Simulation summary

Task: estimate the r²SCAN+U result for a (110)-oriented surface of Li2FeBr4 (Cmmm) (top layer half a plane of Li, then 2 Br).
Answer: calculated gap at face 3.07 eV

Q: What does DFT (r2SCAN) give for a (001)-oriented surface of keatite SiO2 (top layer half a plane of O, then half a plane of O, O, 3 Si, O, 2 O, 2 O, O, 3 Si, O, 2 O, 2 O, O, 3 Si, O and 2 O)?
A: The calculated gap at face is 2.72 eV.

Q: What does r²SCAN+rVV10 give for a (11-20)-oriented surface of HgCd4Se5 (R3m) (top layer HgCd4Se5, then HgCd4Se5)?
A: The calculated gap at face is 0.48 eV.

Q: What does r²SCAN+U give for a (101)-oriented surface of Mg4NiO5 (C2/m) (top layer Mg4NiO5, then Mg4NiO5)?
A: The calculated gap at face is 3.08 eV.

Q: What does DFT (r2SCAN) give for a (001)-oriented surface of orthorhombic LaScO3 (Pnma) (top layer 2 O, then O)?
A: The calculated gap at face is 4.16 eV.

Q: What does DFT (r2SCAN) give for the (100) surface of SrCaSn (Pnma) (ending in Sr over Ca)?
A: The calculated gap at face is 0.60 eV.

Q: What does r²SCAN+U give for a (01-15)-oriented surface of CaVO2 (R-3m) (top layer half a plane of O, then half a plane of V, half a plane of O and Ca)?
A: The calculated gap at face is 1.36 eV.

Task: estimate the r²SCAN+rVV10 result for the (001) surface of BaBi2O4 (C2/m) (ending in O over BaBi).
Answer: calculated gap at face 3.05 eV

Task: estimate the DFT (r2SCAN) result for a (101)-oriented surface of Sr3Ga2O6 (I4/mmm) (top layer GaO, then O).
Answer: calculated gap at face 1.78 eV

Task: estimate the DFT (r2SCAN) result for the (100) surface of RhTaO4 (I41md) (ending in O over RhTaO2).
Answer: calculated gap at face 0.00 eV

Task: estimate the DFT (r2SCAN) result for a (11-1)-oriented surface of MnNb3O6 (C2/m) (top layer 2 O, then O).
Answer: calculated gap at face 0.12 eV

Task: estimate the DFT (r2SCAN) result for the (110) surface of Tb2CuGe4O12 (P-1) (ending in O over GeO, O and O) (remark: 4f levels left out).
Answer: calculated gap at face 1.82 eV

Q: What does DFT (r2SCAN) give for a (112)-oriented surface of scheelite-type LiScF4 (top layer F, then F and F)?
A: The calculated gap at face is 6.60 eV.

Q: What does DFT (r2SCAN) give for the (001) surface of Sn(SeO3)2 (P21/c) (ending in SeO over O and O)?
A: The calculated gap at face is 3.65 eV.

Q: What does DFT (r2SCAN) give for a (001)-oriented surface of Sn3GeO8 (Immm) (top layer 2 O, then Sn3GeO4)?
A: The calculated gap at face is 1.42 eV.

Task: estimate the DFT (r2SCAN) result for a (011)-oriented surface of LiTaO3 (Pnma) (top layer half a plane of O, then half a plane of Li, half a plane of O and TaO).
Answer: calculated gap at face 3.18 eV

Q: What does DFT (r2SCAN) give for a (100)-oriented surface of Y5Ir2O12 (C2/m) (top layer 2 Y, then 2 O)?
A: The calculated gap at face is 0.25 eV.

Task: estimate the r²SCAN+rVV10 result for the (010) surface of GaAlTe3 (Cc) (ending in AlTe2 over Te).
Answer: calculated gap at face 0.88 eV

Q: What does r²SCAN+rVV10 give for a (100)-oriented surface of TlAgTe (Pnma) (top layer Te, then Ag)?
A: The calculated gap at face is 0.84 eV.

Task: estimate the r²SCAN+rVV10 result for a (010)-oriented surface of Cs2Mn3Te4 (Ibam) (top layer Mn, then CsTe2).
Answer: calculated gap at face 1.27 eV

Task: estimate the DFT (r2SCAN) result for the (101) surface of Sr3SiO5 (P4/ncc) (ending in half a plane of O over O).
Answer: calculated gap at face 3.08 eV

Task: estimate the DFT (r2SCAN) result for a (11-20)-oriented surface of CdGa4As4S (R3m) (top layer CdGa4As4S, then CdGa4As4S).
Answer: calculated gap at face 0.87 eV

Task: estimate the DFT (r2SCAN) result for a (010)-oriented surface of M-type GdTaO4 (top layer 2 O, then Gd).
Answer: calculated gap at face 4.59 eV

Q: What does DFT (r2SCAN) give for the (011) surface of K2SnCl4·H2O (Pnma) (ending in K over ClH)?
A: The calculated gap at face is 4.15 eV.

Q: What does r²SCAN+rVV10 give for a (112)-oriented surface of Tm2(C2O4)3·6H2O (P-1) (top layer 2 O, then H) (remark: 4f levels left out)?
A: The calculated gap at face is 3.67 eV.

Q: What does DFT (r2SCAN) give for the (001) surface of Ba2Cu2O3 (C2/m) (ending in O over Ba) (remark: The ionisation energy lies outside the usual range, so it may be wrong)?
A: The calculated gap at face is 0.53 eV.

Q: What does DFT (r2SCAN) give for a (011)-oriented surface of K2B12F12 (C2/c) (top layer F (out of B2F), then half a plane of F, F (out of 3 F), B, B, BF, F, 2 F (out of 3 F), half a plane of F, 2 B (out of B2F) and BF)?
A: The calculated gap at face is 2.38 eV.

Q: What does r²SCAN+rVV10 give for a (105)-oriented surface of Ba5Se4S (Immm) (top layer Ba5Se4S, then Ba5Se4S)?
A: The calculated gap at face is 2.15 eV.

Task: estimate the DFT (r2SCAN) result for a (010)-oriented surface of ZnAu2F8 (P21/c) (top layer F, then AuF2 (out of AuF3), F (out of AuF3) and Zn).
Answer: calculated gap at face 2.31 eV

Q: What does DFT (r2SCAN) give for a (010)-oriented surface of Rh2O3(II) (top layer O, then 2 O)?
A: The calculated gap at face is 0.00 eV.

Q: What does r²SCAN+rVV10 give for the (112) surface of CuAu-ordered Ga2SbAs (P-4m2) (ending in Ga2SbAs over Ga2SbAs)?
A: The calculated gap at face is 0.30 eV.

Q: What does DFT (r2SCAN) give for the (100) surface of ScGaO3 (C2/c) (ending in Ga over O)?
A: The calculated gap at face is 4.19 eV.